Computed values

α-quartz SiO2 (P3221), interstitial Zn by HSE06 hybrid DFT (remark: a lower state may be missing; this method missed its lab check) => most positive stable charge state 2 e, lowest value of q among the stable charge states -2 e
cubic Y2O3 (Ia-3), point defect N_i by HSE06 hybrid DFT (remark: a lower state may be missing; a further charge may be stable; this method missed its lab check) => most positive stable charge state 3 e
α-Si3N4 (P31c), point defect C_i by r²SCAN with HSE06 band edges (remark: a lower state may be missing; a charge may not be stable; the carriers may be the host's own; a further charge may be stable) => most positive stable charge state 4 e
A-type La2O3, point defect Ti_i by DD-RSH-CAM (remark: a lower state may be missing; a further charge may be stable; this method missed its lab check) => most positive stable charge state 4 e, lowest value of q among the stable charge states -2 e
alpha-GeTe, point defect In_Ge by HSE06 hybrid DFT (remark: a further charge may be stable; this method missed its lab check) => most positive stable charge state 0.00 e, lowest value of q among the stable charge states -1 e
zinc blende InSb (F-43m), point defect C_i by r²SCAN+rVV10 with HSE06 band edges (remark: a lower state may be missing; a further charge may be stable; this method missed its lab check) => most positive stable charge state 1 e, lowest value of q among the stable charge states 0.00 e
cubic ZnSe, point defect Ge_Zn by HSE06 hybrid DFT (remark: a further charge may be stable) => most positive stable charge state 2 e, lowest value of q among the stable charge states 0.00 e
rhenium occupying one molybdenum site in a single layer of 2H-MoS2 in vacuum with both in-plane lattice constants expanded by 4% by dielectric-dependent range-separated hybrid r²SCAN => maximum stable charge state 1 e, smallest stable q (signed) 0.00 e
beta-Ga2O3, point defect Zr_Ga, 4i Wyckoff site, 6 O neighbours, mean distance 2.00 Å by r²SCAN with HSE06 band edges (remark: this method missed its lab check) => most positive stable charge state 1 e, lowest value of q among the stable charge states 0.00 e
ZB InAs, point defect Nb_In by DD-RSH-CAM (remark: a charge may not be stable; this method missed its lab check) => most positive stable charge state 2 e
zinc-blende AlAs (F-43m), Br on As's site by DD-RSH-CAM => most positive stable charge state 2 e, lowest value of q among the stable charge states 0.00 e
alpha-SnO (P4/nmm), Li on Sn's site by HSE06 hybrid DFT (remark: this method missed its lab check) => most positive stable charge state 0.00 e, lowest value of q among the stable charge states -1 e
tetragonal TiBaO3, point defect Hf_Ba by HSE06 hybrid DFT (remark: the perfect host is probably unstable at 0 K; a further charge may be stable) => most positive stable charge state 2 e, lowest value of q among the stable charge states 0.00 e
wurtzite ZnO (P63mc), interstitial Au by r²SCAN with HSE06 band edges (remark: a lower state may be missing; a further charge may be stable) => most positive stable charge state 1 e, lowest value of q among the stable charge states 0.00 e
hexagonal BN, point defect Fe_B by DD-RSH-CAM (remark: this method missed its lab check) => most positive stable charge state 1 e, lowest value of q among the stable charge states -2 e
wurtzite AlN, point defect Re_Al by HSE06 hybrid DFT (remark: a charge may not be stable) => most positive stable charge state 4 e
rock salt MgO, point defect Zr_Mg by r²SCAN with HSE06 band edges => most positive stable charge state 2 e, lowest value of q among the stable charge states 0.00 e
anatase TiO2 (I41/amd), point defect W_i by r²SCAN with HSE06 band edges (remark: a lower state may be missing; a further charge may be stable) => most positive stable charge state 6 e, lowest value of q among the stable charge states 2 e
cubic GaAs, point defect Zn_Ga by HSE06 hybrid DFT (remark: not checked against measurements) => most positive stable charge state 0.00 e, lowest value of q among the stable charge states -1 e
zinc blende CdS (F-43m), point defect Y_Cd by r²SCAN with HSE06 band edges (remark: a further charge may be stable; this method missed its lab check) => most positive stable charge state 1 e, lowest value of q among the stable charge states 0.00 e
Al7BN8 (Cm), point defect Sn_Al, ordered alloy, Wyckoff position 4b, coordinated by 4 N at an average distance of 1.90 Å by DD-RSH-CAM (remark: this method missed its lab check) => most positive stable charge state 1 e, lowest value of q among the stable charge states -1 e
zinc-blende GeSi (F-43m), Ag on Si's site by HSE06 hybrid DFT => most positive stable charge state 1 e
sinoite (Si2ON2), point defect Gd_Si by DD-RSH-CAM (remark: this method missed its lab check) => most positive stable charge state 3 e, lowest value of q among the stable charge states -1 e
wurtzite GaN (P63mc), point defect Fe_i by r²SCAN with HSE06 band edges (remark: a lower state may be missing) => most positive stable charge state 3 e, lowest value of q among the stable charge states 0.00 e
zinc blende AlSb, point defect P_Al by DD-RSH-CAM => most positive stable charge state 2 e
AlIn3As4 (P-43m), point defect F_i, atomically ordered alloy by DD-RSH-CAM (remark: a lower state may be missing; this method missed its lab check) => most positive stable charge state 1 e, lowest value of q among the stable charge states -1 e
cassiterite (SnO2), point defect Mn_i by r²SCAN with HSE06 band edges (remark: a lower state may be missing; a further charge may be stable) => most positive stable charge state 4 e, lowest value of q among the stable charge states 1 e
In4AsP3 (P-43m), point defect C_P, atomically ordered alloy by HSE06 hybrid DFT (remark: not checked against measurements) => most positive stable charge state 0.00 e, lowest value of q among the stable charge states -1 e
ferroelectric TaLiO3, point defect H_i by r²SCAN with HSE06 band edges (remark: a lower state may be missing) => most positive stable charge state 1 e, lowest value of q among the stable charge states -1 e
C (Fd-3m), H on C's site by r²SCAN with HSE06 band edges (remark: this method missed its lab check) => most positive stable charge state 1 e, lowest value of q among the stable charge states -2 e
bixbyite In2O3 (Ia-3), point defect Si_In, site 8a, first coordination shell 6 × O, average site–O distance 2.18 Å by HSE06 hybrid DFT (remark: a further charge may be stable; this method missed its lab check) => most positive stable charge state 1 e, lowest value of q among the stable charge states 0.00 e
cristobalite-like GeSe2 (I-42d), Zn on Ge's site by DD-RSH-CAM (remark: a further charge may be stable) => most positive stable charge state 0.00 e, lowest value of q among the stable charge states -2 e